Q: What does r²SCAN give for AlBiSe (Pnma) (on the lattice of AlBiTe)?
A: The median energy of optical excitations is 3.962 eV.

Q: What does r²SCAN+rVV10 give for Pb2WTiO6 (C2/m)?
A: The calculated bandgap is 0.00 eV.

Task: estimate the MACE-MPA-0+D3(BJ) (machine-learned potential) result for YGaB2O6 (R-3).
Answer: elastic constant C44 64.12 GPa, ν_H 0.303, polycrystalline longitudinal sound velocity 7.586 km/s, transverse acoustic velocity v_T in polycrystalline form 4.032 km/s and Debye temperature from elastic constants 617.0 K

Task: estimate the r²SCAN result for gamma-Ba4Ta2O9 (P63/m) (remark: doubtful).
Answer: hole effective mass m_h* harmonically averaged over directions 3.002 m_e